Computed values

hexagonal KNbS2 (P-6m2, no. 187) by GW (G₀W₀@HSE06) -> calculated smallest direct gap 1.844 eV
B3 BeTe by AFQMC -> volume 22.3 Å³ per atom
monoclinic Mg2CdSnTe4 (P2/m, no. 10) by WC -> calculated band gap 0.00 eV
hexagonal YPdP (P63/mmc, no. 194) by WC -> bulk modulus 125 GPa
tetragonal MgTiN2 (I41/amd, no. 141) by hybrid DFT (HSE06) (remark: without LO-TO splitting) -> highest zone-center phonon frequency 614 cm⁻¹
half-Heusler TiPtGe (F-43m), at 3 GPa by GW (G₀W₀@HSE06) -> calculated smallest direct gap 2.423 eV
tetragonal Ta3Cu (P4/mmm, no. 123) by SOGGA -> density of states within about 0.2 eV of the Fermi level 0.935 states/eV per atom, mean Fermi velocity 3.553 10⁵ m/s
tetragonal YPt2B2C (I4/mmm, no. 139) by PET-OMat-S (machine-learned potential) (remark: without LO-TO splitting) -> highest zone-center phonon frequency 1333 cm⁻¹
rhombohedral Ga7N2P4As (R3m, no. 160) by PET-OMat-S (machine-learned potential) (remark: without LO-TO splitting) -> highest zone-center phonon frequency 568 cm⁻¹
orthorhombic RuNbCN (Amm2, no. 38), in the unit cell of RuMoCN by r2SCAN+SOC (remark: doubtful: the average over energy may be far from the value at the Fermi level itself, and can even change the other way) -> density of states within about 0.2 eV of the Fermi level 0.464 states/eV per atom
rhombohedral In5Al2P4As3 (R3m, no. 160), +2.4% isotropic strain within the (0001) plane by DFT (r2SCAN) -> energy relative to the unstrained cell 12.67 meV/atom, mean in-plane stress, positive in tension 3.228 GPa
orthorhombic YMgAl (Imma, no. 74) by DFT (r2SCAN) -> resistivity at 300 K 25.2 μΩ cm
Ti3Pd (Pm-3n) by DFT-PBEsol (remark: without LO-TO splitting) -> highest zone-center phonon frequency 293 cm⁻¹
hexagonal Zr2PtPdAl2 (P-6m2, no. 187) by HISS+SOC -> calculated band gap 0.00 eV
trigonal ordered Sn0.75Ge0.25S1.5Se0.5 (P3m1, no. 156) by rVV10 -> elastic constant C33 33.81 GPa, elastic constant C44 9.23 GPa, Poisson's ratio (Hill average) 0.277
tetragonal Ti6Mn4FeRu (I4/mmm, no. 139) by DFT (LDA) (remark: doubtful: it includes the strain energy of another functional's geometry) -> formation energy -0.41 eV per atom
CoNiCuSn2 (P3m1), -1% biaxial strain in the (11-20) plane by HISS -> volume 15.1 Å³ per atom
cubic ordered RbCl0.25Br0.75 (Pm-3m, no. 221), uniaxial strain ε = +1.2% along [110] by DD-RSH-CAM -> calculated band gap 7.87 eV
tetragonal ordered Ta0.5Nb0.5Rh2Al3 (I4/mmm, no. 139) by DFT (r2SCAN) -> volume 14.3 Å³ per atom
trigonal Pd2Cd3 (P-3m1, no. 164) by DFT-PBEsol (remark: without LO-TO splitting) -> highest zone-center phonon frequency 185 cm⁻¹
cubic IrPS (P213, no. 198) by DFT-PBEsol -> lowest optical phonon at the zone centre (negative if imaginary) 138.7 cm⁻¹, mean electronic relative permittivity 14.40, long-wavelength refractive index (mean over directions) 3.795, birefringence (extraordinary less ordinary index) 0.000
orthorhombic CaLaNi2Si4 (Amm2, no. 38), +2% isotropic strain within the (100) plane by SevenNet-l3i5 (machine-learned potential) -> lowest optical phonon at the zone centre (negative if imaginary) 68.73 cm⁻¹
TiAu5 (P-62m) by DFT-PBEsol -> lowest optical phonon at the zone centre (negative if imaginary) 57.00 cm⁻¹, resistivity from phonons at 300 K (in the basal plane) 26.86 μΩ cm, resistivity from phonons at 300 K (along c) 18.88 μΩ cm, electrons' mean free path at 300 K 6.580 nm
tetragonal ordered In0.5Al0.5N (I-42d, no. 122), uniaxial strain ε = -0.5% along [001] by DFT (r2SCAN) -> volume 12.7 Å³ per atom